Formula, System, Functional, Remark, "Initial-state part of the C 1s shift (relative to C bonded to 3 H and Si in gaseous SiMe(NMe2)3, after adding the adsorbate-free surface's work function) [eV]"
bare Cu(111), "C atom (bonded to 3 H and Si) of intact adsorbed SiMe(NMe2)3, coverage 1.14 per nm²", r2SCAN ΔSCF on r2SCAN+rVV10 geometries, not checked against measurements, 2.01